compound	system	method	remark	result
gas-phase reaction ScCl3(CO) → ScCl3 + CO	-	CCSD(T)//PBE0-D3(BJ)	not checked against measurements	bond dissociation enthalpy at 298 K 69.0 kJ/mol
gas-phase reaction Zr(NMe2)(OiPr)3 → Zr(OiPr)3 + NMe2	-	ωB97M(2)//PBE0-D3(BJ)	not checked against measurements	bond dissociation enthalpy at 298 K 358.5 kJ/mol
gas-phase reaction ReCp(CO)2(NH3) → ReCp(CO)(NH3) + CO	-	r2SCAN-D4//PBE0-D3(BJ)	not checked against measurements	bond dissociation enthalpy at 298 K 298.5 kJ/mol
gas-phase reaction Si(NMe2)3(NEt2) → Si(NMe2)2(NEt2) + NMe2	-	CCSD(T)//PBE0-D3(BJ)	not checked against measurements	bond dissociation enthalpy at 298 K 416.0 kJ/mol
gas-phase reaction Y(acnac)3 → Y(acnac)2 + acnac	acnac: 4-methylamino-3-penten-2-onato	PBE0-D3(BJ)	not checked against measurements; the functionals disagree widely	bond dissociation enthalpy at 298 K 454.3 kJ/mol; reaction entropy at 298 K and 1 bar 218 J/(mol K)
gas-phase reaction Ru(chd)(CO)3 → Ru(CO)3 + chd	chd: 1,3-cyclohexadiene	CCSD(T)//PBE0-D3(BJ)	not checked against measurements	bond dissociation enthalpy at 298 K 283.1 kJ/mol
gas-phase reaction Co(MeCp)(C4H6) → Co(MeCp) + butadiene	C4H6: butadiene	CCSD(T)//PBE0-D3(BJ)	not checked against measurements; a large T1 diagnostic; the program warned about an electronic state	bond dissociation enthalpy at 298 K 333.5 kJ/mol
gas-phase reaction Pt(PMe3)4 → Pt(PMe3)3 + PMe3	-	ωB97M(2)//PBE0-D3(BJ)	not checked against measurements	bond dissociation enthalpy at 298 K 113.9 kJ/mol
the gas-phase reaction Zr(CH2Ph)Cl3 → ZrCl3 + CH2Ph	-	r2SCAN-D4//PBE0-D3(BJ)	not checked against measurements	bond dissociation enthalpy at 298 K 245.5 kJ/mol
gas-phase reaction AlF3(NMe3) → AlF3 + NMe3	-	ωB97M-V//PBE0-D3(BJ)	this method missed its lab check	bond dissociation enthalpy at 298 K 191.1 kJ/mol; reaction free energy at 298 K and 1 bar 142 kJ/mol; reaction free energy at 500 K and 1 bar 108 kJ/mol; reaction free energy at 700 K and 1 bar 75 kJ/mol
gas-phase reaction NbF5(PMe3) → NbF5 + PMe3	-	CCSD(T)//PBE0-D3(BJ)	not checked against measurements	bond dissociation enthalpy at 298 K 113.0 kJ/mol
gas-phase reaction InBr3(CO) → InBr3 + CO	-	PBE0-D3(BJ)	this method missed its lab check	bond dissociation enthalpy at 298 K 28.1 kJ/mol; reaction entropy at 298 K and 1 bar 123 J/(mol K)
gas-phase reaction GeCl3(iPr-amd) → GeCl3 + iPr-amd	iPr-amd: N,N'-diisopropylacetamidinato	r2SCAN-D4//PBE0-D3(BJ)	not checked against measurements	bond dissociation enthalpy at 298 K 291.6 kJ/mol
gas-phase reaction Cr(triaz)3 → Cr(triaz)2 + triaz	triaz: 1,3-diisopropyltriazenido	PBE0-D3(BJ)	not checked against measurements	bond dissociation enthalpy at 298 K 255.9 kJ/mol; reaction entropy at 298 K and 1 bar 248 J/(mol K)
the gas-phase reaction LaCp3(py) → LaCp3 + pyridine	py: pyridine	ωB97M(2)//PBE0-D3(BJ)	not checked against measurements	bond dissociation enthalpy at 298 K 86.2 kJ/mol
the gas-phase reaction Ta(NEt)(OEt)3 → Ta(NEt)(OEt)2 + OEt	-	PBE0-D3(BJ)	not checked against measurements	bond dissociation enthalpy at 298 K 452.9 kJ/mol; reaction entropy at 298 K and 1 bar 206 J/(mol K)